{"formula": "Ta2Nb2CrC5", "sg": "R-3m", "xc": "DFT (r2SCAN)", "mean density of states in a window of roughly ±0.4 eV centred on EF [states/eV per atom]": 0.293, "spin polarization around the Fermi energy [%]": -0.16, "highest spin magnetic moment among all atomic sites [μB]": 2.264}